DFT results

MgHfIr2 (space group P4/mmm, tetragonal) was studied in DFT-HSE06, where its calculated energy gap equals 0.0 eV. A sheet of MgSc2Br6 (space group C2/m) (1 layer) was studied in HSE06+D3(BJ), where its calculated energy gap equals 0.0 eV. Within DFT-HSE06, LuBiO4 (space group P2/c, monoclinic) is found to have a calculated energy gap of 1.9 eV. Within WC, Cu4As (110) (space group I4/m, tetragonal) (4.1 Å slab) is found to have a calculated energy gap of 0.0 eV.